DFT results

With r²SCAN+rVV10, we obtain for the band of the bend of CH bonded to two C and Co (mixed with the C-C stretch of CH bonded to two C and Co; the 4th highest in wavenumber of 6 such; 2 modes per cell) at the reacting site after the step CoCp(CO)2 → Co(C5H5)(CO)* + CO* on pristine Ir(111) (simulation cell of 1.0 nm²) (remark: the product may have lower forms) an assigned motion's contribution to the vibrational band of 56 %.

With r²SCAN+rVV10, we obtain for the band of the wag of NH2 bonded to Hf and Si (mixed with the twist of NH2 bonded to Hf and Si; the highest in wavenumber of 3 such; one mode per cell) at the reacting site after the step N-H* + HfCl4 → N-HfCl3* + HCl on β-Si₃N₄(0001) covered with NH₂ (6.0 nm⁻²) and NH (6.0 nm⁻²) (simulation cell of 1.5 nm²) (remark: the product may have lower forms) an assigned motion's contribution to the vibrational band of 65 %.

Calculations on the band of the rock of CH3 bonded to two Al (mixed with the Si-O stretch of OH bonded to Al and Si; the higher in wavenumber of 2 such; one mode per cell) at the reacting site after the step O-SiMe3* + Al2Me6 → O-Al2Me5* + SiMe4 (earlier: SiMe3(NMe2) binds at O-H and loses NMe2 as HNMe2) on low-cristobalite SiO₂(101) (single-silanol coverage: 4.9 nm⁻²) (simulation cell of 1.6 nm²) with r²SCAN+rVV10 (remark: the product may have lower forms) yield an assigned motion's contribution to the vibrational band of 42 %.

Calculations on the band of the antisymmetric deformation of CH3 bonded to three Mo (mixed with the umbrella of CH3 bonded to three Mo; the lower in wavenumber of 2 such; one mode per cell) at the reacting site after the step AlMe2(OiPr) → AlMe(OiPr)* + Me* on pristine Mo(110) (simulation cell of 1.1 nm²) with r²SCAN+rVV10 (remark: the product may have lower forms) yield an assigned motion's contribution to the vibrational band of 76 %.